Compound	Case	Functional	Remark	Result
CH₂CH* → CH₂* + CH* on the Sc/Si-terminated ScSi(010) surface (lattice parameters c < a < b)	-	harmonic transition-state theory on optB88-vdW//rev-vdW-DF2	the same calculation in rev-vdW-DF2 missed its lab check on barriers	log10 of the forward rate constant in s⁻¹ (200 °C) -4.0; log10 of the forward rate constant in s⁻¹ (300 °C) -1.0; log10 of the forward rate constant in s⁻¹ (400 °C) 1.0; log10 of the backward rate constant in s⁻¹ (300 °C, per site at unit coverages) 2.8
surface step Al(C₂H₅)₃(ads) → Al(C₂H₅)₂(ads) + C₂H₅(ads) on Al/Rh-terminated RhAl(110) with a preadsorbed Cl coverage of 5.9 nm⁻²	A = 1.01 nm²	harmonic transition-state theory on RPBE//rev-vdW-DF2	the layer rearranges into a higher form than its reference, and a lower one may exist; it may split as it lands; the saddle has no imaginary mode on a rigid slab; may be too fast, as any rise to the separated fragments isn't counted; the reactant is unbound in this method, so this means little	log10 of the forward rate constant in s⁻¹ (200 °C) 10.1; log10 of the forward rate constant in s⁻¹ (300 °C) 10.5; log10 of the forward rate constant in s⁻¹ (400 °C) 10.8
reaction RuCl2(CO)3* + H* → RuCl(CO)3* + HCl* on Ru/Si-terminated CsCl-type RuSi(110) precovered with 10.3 H per nm²	A = 0.97 nm²	harmonic transition-state theory on r²SCAN+rVV10//rev-vdW-DF2	the same calculation in rev-vdW-DF2 missed its lab check on clean surfaces' barriers; an adsorbed state may be short-lived; may be too fast, as any rise to the separated fragments isn't counted	log10 of the forward rate constant in s⁻¹ (200 °C, per site at unit coverages) -3.6; log10 of the forward rate constant in s⁻¹ (300 °C, per site at unit coverages) -0.6; log10 of the forward rate constant in s⁻¹ (400 °C, per site at unit coverages) 1.5
decomposition of chemisorbed or physisorbed Hf(NH)F₄ to surface-bound Hf(NH)F₃ and F on Hf/N-terminated HfN(100)	-	harmonic transition-state theory on optB88-vdW//rev-vdW-DF2	the same calculation in rev-vdW-DF2 missed its lab check on barriers	log10 of the forward rate constant in s⁻¹ (200 °C) -0.5; log10 of the forward rate constant in s⁻¹ (300 °C) 1.8; log10 of the forward rate constant in s⁻¹ (400 °C) 3.5; log10 of the backward rate constant in s⁻¹ (300 °C, per site at unit coverages) 5.8
AlCl₃* → AlCl₂* + Cl* on I-precovered, Al-terminated Al₃Ta(110) (5.7 I/nm²)	A = 1.4 nm²	harmonic transition-state theory on RPBE//rev-vdW-DF2	may be too fast, as any rise to the separated fragments isn't counted	log10 of the forward rate constant in s⁻¹ (200 °C) 2.6; log10 of the forward rate constant in s⁻¹ (300 °C) 4.3; log10 of the forward rate constant in s⁻¹ (400 °C) 5.5
decomposition of chemisorbed or physisorbed CH₃CH₂CH₂CH to surface-bound CH₃CH₂CH₂C and H on Al/Ru-terminated RuAl(110)	-	harmonic transition-state theory on optB88-vdW//rev-vdW-DF2	the same calculation in rev-vdW-DF2 missed its lab check on barriers; no saddle was found on the path	log10 of the forward rate constant in s⁻¹ (200 °C) 11.9; log10 of the forward rate constant in s⁻¹ (300 °C) 12.2; log10 of the forward rate constant in s⁻¹ (400 °C) 12.5; log10 of the backward rate constant in s⁻¹ (300 °C, per site at unit coverages) 4.4
conversion of Al(CH₃)* + H* to Al* + CH₄* over the rhodium (100) surface	-	harmonic transition-state theory on rev-vdW-DF2	this method missed its lab check on barriers	log10 of the forward rate constant in s⁻¹ (200 °C, per site at unit coverages) -2.3; log10 of the forward rate constant in s⁻¹ (300 °C, per site at unit coverages) 0.3; log10 of the forward rate constant in s⁻¹ (400 °C, per site at unit coverages) 2.1; log10 of the backward rate constant in s⁻¹ (300 °C, per site at unit coverages) 2.7
reaction Zr(CH3O)(MeCp)2(CH3)* → Zr(CH3O)(MeCp)2* + CH3* on Al-terminated D023-ZrAl3(110)	-	harmonic transition-state theory on r²SCAN+rVV10//rev-vdW-DF2	the same calculation in rev-vdW-DF2 missed its lab check on barriers	log10 of the forward rate constant in s⁻¹ (200 °C) 8.2; log10 of the forward rate constant in s⁻¹ (300 °C) 9.0; log10 of the forward rate constant in s⁻¹ (400 °C) 9.6; log10 of the backward rate constant in s⁻¹ (300 °C, per site at unit coverages) 1.7; log10 of the reaction probability per collision from the gas (300 °C) -0.1
SiH₃Cl(ads) → SiH₃(ads) + Cl(ads) on Si-terminated NbSi₂(101̄2) at an Cl precoverage of 9.1 nm⁻²	A = 1.53 nm²	harmonic transition-state theory on optB88-vdW//rev-vdW-DF2	the same calculation in rev-vdW-DF2 missed its lab check on clean surfaces' barriers; the surface itself rearranges; the layer rearranges into a lower form than its reference; an adsorbed state may be short-lived; the layer has a lower arrangement that the search missed; the barrier may be too high, as the path starts above the reactants' lowest state; counts from the reactant's rearranged layer; the top may be too high, as its layer is in a higher form than the reactant's; the search may have missed a lower arrangement of the layer; may include a further rebuilding of the surface	log10 of the forward rate constant in s⁻¹ (200 °C) -15.7; log10 of the forward rate constant in s⁻¹ (300 °C) -11.1; log10 of the forward rate constant in s⁻¹ (400 °C) -7.8
ring cleavage of surface-bound cyclo[CH(O)CHCHCHCH] to give the open-chain species CHCHCHCHCHO* on Pt(111)	-	harmonic transition-state theory on optB88-vdW//rev-vdW-DF2	the same calculation in rev-vdW-DF2 missed its lab check on barriers	log10 of the forward rate constant in s⁻¹ (200 °C) 5.2; log10 of the forward rate constant in s⁻¹ (300 °C) 6.7; log10 of the forward rate constant in s⁻¹ (400 °C) 7.7; log10 of the backward rate constant in s⁻¹ (300 °C) 3.3
Co(CO)₃(NO)* fragmentation step giving Co(CO)₂(NO)* + CO* on an Co(0001) slab	-	harmonic transition-state theory on rev-vdW-DF2	this method missed its lab check on barriers; a ligand is bound by another atom than usual; the barrier may be far too high, as the top wasn't joined to the reactant; it probably has a faster way to split; no saddle, as the path falls straight to the products	log10 of the forward rate constant in s⁻¹ (200 °C) 10.0; log10 of the forward rate constant in s⁻¹ (300 °C) 10.4; log10 of the backward rate constant in s⁻¹ (300 °C, per site at unit coverages) 7.7
dissociation step O₂(a) → 2 O(a) over Ru(0001) with an adlayer of 2.9 PF₃ per nm²	A = 1.02 nm²	harmonic transition-state theory on optB88-vdW//rev-vdW-DF2	the same calculation in rev-vdW-DF2 missed its lab check on clean surfaces' barriers; an adsorbed state may be short-lived; the saddle is mainly another motion than the bond's breaking	log10 of the forward rate constant in s⁻¹ (200 °C) 10.0; log10 of the forward rate constant in s⁻¹ (300 °C) 10.5; log10 of the forward rate constant in s⁻¹ (400 °C) 10.7
transfer of a CH₃CH(CH₂)CH₃ ligand from adsorbed Al(CH₃CH(CH₂)CH₃)2(Cp) to the Al-terminated Ni₂Al₃(101̄1) surface, leaving Al(CH₃CH(CH₂)CH₃)(Cp)*	-	harmonic transition-state theory on optB88-vdW//rev-vdW-DF2	the same calculation in rev-vdW-DF2 missed its lab check on barriers; an adsorbate's ring lies on the surface, and has nearly left its metal	log10 of the forward rate constant in s⁻¹ (200 °C) 6.8; log10 of the forward rate constant in s⁻¹ (300 °C) 7.7; log10 of the forward rate constant in s⁻¹ (400 °C) 8.4
reaction Sc(Me-amd)Cp2* → ScCp2* + Me-amd* on Al/Sc-terminated Al3Sc(111) precovered with 10.3 Sc per nm²	2.03 nm² cell, Me-amd: N,N'-dimethylacetamidinate	harmonic transition-state theory on r²SCAN+rVV10//rev-vdW-DF2	the same calculation in rev-vdW-DF2 missed its lab check on clean surfaces' barriers; may include the slab's own magnetism; the program warned about an electronic state; an adsorbate's ring lies on the surface, and has nearly left its metal; an adsorbed state may be short-lived; it may split as it lands; the barrier may be far too high, as the path may not begin at the reactant's lowest pose; may be too fast, as any rise to the separated fragments isn't counted	log10 of the forward rate constant in s⁻¹ (200 °C) 3.4; log10 of the forward rate constant in s⁻¹ (300 °C) 5.1; log10 of the forward rate constant in s⁻¹ (400 °C) 6.3
SiH₃Cl* → SiH₂Cl* + H* on Cl-precovered, Si-terminated tetragonal WSi₂(112) (8.0 Cl/nm²)	A = 1.24 nm²	harmonic transition-state theory on rev-vdW-DF2	this method missed its lab check on clean surfaces' barriers; the surface itself rearranges; the layer has a lower arrangement that the search missed; the layer rearranges into a higher form than its reference, and a lower one may exist; may include a further rebuilding of the surface	log10 of the forward rate constant in s⁻¹ (200 °C) -2.3; log10 of the forward rate constant in s⁻¹ (300 °C) 0.2; log10 of the forward rate constant in s⁻¹ (400 °C) 1.9
reaction tmm* → CH2C(CH)CH2* + H* on Al/Cu-terminated η2-CuAl(001) (axes b < c < a)	tmm: trimethylenemethane	harmonic transition-state theory on rev-vdW-DF2	this method missed its lab check on barriers	log10 of the forward rate constant in s⁻¹ (200 °C) -5.2; log10 of the forward rate constant in s⁻¹ (300 °C) -2.0; log10 of the forward rate constant in s⁻¹ (400 °C) 0.3; log10 of the backward rate constant in s⁻¹ (300 °C, per site at unit coverages) 4.6